Simulation summary

r²SCAN gives Zn<sub>3</sub>OF<sub>4</sub> (Cc, monoclinic) an electron band mass of 0.39 m₀.
r²SCAN gives Ag<sub>4</sub>RhF<sub>7</sub> (C2/m, monoclinic) an electron band mass of 0.83 m₀.
r²SCAN predicts that KNpTaO<sub>6</sub> (Imma, orthorhombic) has an electron band mass of 3.70 m₀.
r2SCAN+rVV10 predicts that Mn2Ga2Se5 (P-3m1) has an electron band mass of 0.17 m₀.
r2SCAN+rVV10 predicts that C<sub>9</sub>H<sub>11</sub>ClFNPd (P-1, triclinic) has an electron band mass of 14.00 m₀.
r2SCAN+U predicts that MgV<sub>4</sub>O<sub>8</sub>F<sub>4</sub> (P1, triclinic) has an electron band mass of 3.20 m₀.
r²SCAN gives K<sub>2</sub>AgF<sub>3</sub> (Immm, orthorhombic) an electron band mass of 0.60 m₀.
r2SCAN+U+rVV10 gives TlMnGe<sub>2</sub>Br<sub>8</sub> (P-1, triclinic) an electron band mass of 5.50 m₀.
r²SCAN predicts that GdCdSbO (P4/nmm, tetragonal) has an electron band mass of 1.00 m₀.
r²SCAN predicts that matlockite-type PbBrF has an electron band mass of 0.42 m₀.
r2SCAN+rVV10 predicts that KGaCl<sub>4</sub> (Pnna, orthorhombic) has an electron band mass of 0.59 m₀.
r2SCAN+rVV10 gives LiBiO<sub>2</sub> (Ibam, orthorhombic) an electron band mass of 0.33 m₀.